CaHf8Sn7S24 [Pm]; a learned potential, on slabs that it relaxed and DFT didn't; average surface energy of the equilibrium crystal shape from slabs relaxed with a machine-learned potential rather than DFT 0.38 J m-2; fractional contribution of the dominant facet family to the Wulff surface area, using MLFF-relaxed rather than DFT-relaxed slabs 47 %; flatness of the equilibrium crystal shape from slabs relaxed with a machine-learning potential rather than DFT 1.77; elongation of the Wulff construction from slabs optimized with a machine learning interatomic potential but not with DFT 1.76; Wulff particle sphericity Ψ (surface slabs relaxed by a machine-learning force field, not DFT) 0.80
Mo2SiO8 [C2221, No. 20]; r2SCAN+rVV10; calculated density 3.28 g/cm3; formation energy ΔE_cp relative to the most competing phases 153 meV/atom; cohesive energy (E_coh) 5.80 eV/atom